First-principles data

The removal of one surface atom as Al(g) on initially bare Al(111), after adsorbing 10.9 N per nm² (0.83 nm² cell) was studied in r2SCAN+rVV10 (remark: not checked against measurements; a rebuilt layer, which a real surface needn't reach; an upper bound), where its lowest-energy removal cost among the sites examined, any ligands taken off the surface equals 4.83 eV.